DFT results

Crystal  Theory  r(Cu–Si) for the bond formed in the first product [Å]  Mayer bond order (MBO) of the newly formed Cu–Si bond in the first product  Partial atomic charge (Hirshfeld) on Cu in product 1 [e]  d(H–I) of the new bond in the second product [Å]  Mayer bond order of the second product's new hydrogen–iodine bond
gas-phase silylation reaction CuI + SiH2Cl2 → Cu(SiHCl2) + HI  ωB97X-D3(BJ)  2.24  1.05  0.28  1.61  0.99